formula; symmetry; method; remark; ΔEf [eV/atom]; measured
Mg2SiO4; Fddd; HSE; -; -2.84; Mg2SiO4 (Pnma): formation enthalpy = -2176.9 kJ/mol (single crystal, 298.15 K, HF solution calorimetry)
SnMgK2Te4; I-42m, #121; GGA-PBEsol; -; -0.73; -
FeTiZr3Hf2Se2; Cm, #8; mBEEF; doubtful: it includes the strain energy of another functional's geometry; -0.59; -
BaYPt2; P4/mmm; MS-PBEl; doubtful: it includes the strain energy of another functional's geometry; -0.90; -
Cu2LaP2; I4/mmm, #139; r²SCAN; -; -0.84; -
AlGa4La; Cmcm, #63; HSE; doubtful: it includes the strain energy of another functional's geometry; -0.37; -
HfY2P3; I4/mmm, #139; rev-vdW-DF2; doubtful: it includes the strain energy of another functional's geometry; -1.54; -
Cu2MgBaSi2; P-3m1, #164; optB88-vdW; -; -0.29; -
Rb3TiCl6; R-3; r²SCAN+D3(BJ)-ATM; doubtful: it includes the strain energy of another functional's geometry; -2.19; -
InLaCa2S4; P2/m, #10; GGA-PBEsol; -; -1.74; -
Al3As2Sb; Pmn21, #31; r²SCAN; -; -0.49; -
Ta5Sb4; I4/m, #87; GGA-PBEsol; -; -0.20; -